According to PET-OMat-S (machine-learned potential), Ca2HfTiSb4 (space group P21/m) (2/2 superlattice) has a formation enthalpy of -0.67 eV atom⁻¹.
According to r²SCAN, Mg3Cd3S2Te4 (space group Cm) has a formation enthalpy of -0.94 eV atom⁻¹.